Computed values

Calculations on the reaction C2H2* → 2 CH* on Al-terminated θ-CuAl2(001) precovered with 5.5 N per nm² (1.46 nm² cell) with rev-vdW-DF2 (remark: the barrier may be too high, as the path starts above the reactants' lowest state; the surface itself rearranges; the layer rearranges into a higher form than its reference, and a lower one may exist) yield a breaking C–C bond length in the transition state of 2.19 angstrom, a magnitude of the imaginary frequency at the transition state in the rigid-slab approximation of 342 cm-1, a net adsorbate charge at the transition state from Bader analysis of -2.98 e and a ΔE$_{ZPE}$‡ for the forward reaction of -0.08 eV.
With rev-vdW-DF2, we obtain for decomposition of adsorbed CH$_2$C to adsorbed CH$_2$ and adsorbed atomic carbon on Si/Ti-terminated Ti$_5$Si$_3$(0001) (remark: the program warned about an electronic state) a breaking C–C bond length in the transition state of 1.79 angstrom, a magnitude of the imaginary frequency at the transition state in the rigid-slab approximation of 470 cm-1 and a ΔE$_{ZPE}$‡ for the forward reaction of -0.07 eV.
With rev-vdW-DF2, we obtain for scission of surface-bound CCHCHCHC into surface-bound CHCHCHC and a carbon adatom on Rh(100) a breaking C–C bond length in the transition state of 2.04 angstrom, a magnitude of the imaginary frequency at the transition state in the rigid-slab approximation of 433 cm-1, a net adsorbate charge at the transition state from Bader analysis of -0.85 e and a ΔE$_{ZPE}$‡ for the forward reaction of -0.07 eV.